Calculated properties

| formula | space group | case | functional | remark | highest zone-center phonon frequency [cm⁻¹] |
|---|---|---|---|---|---|
| In1 Sn1 | No. 123 | under an applied pressure of 1 GPa | MACE-MPA-0 (machine-learned potential) | doubtful: it relaxed to a cell whose proportions differ from the given one's by over 8%; without LO-TO splitting | 108 |